Computed values

- low-density amorphous InGaZnO4 (4.75 g/cm³), Ga atom (bonded to 4 O; 3.29 Å from the defect) at interstitial H (charge -1; as H on metal; nearest metals Ga at 1.6 Å, Zn at 2.4 Å, Ga at 3.3 Å, Zn at 3.4 Å and Zn at 3.5 Å): DFT (r2SCAN) (remark: such values missed their lab check; a learned potential made the glass; usually not the lowest form at this charge) ⁷¹Ga quadrupole coupling constant (C_Q) -18.3 MHz, quadrupole asymmetry parameter η 0.63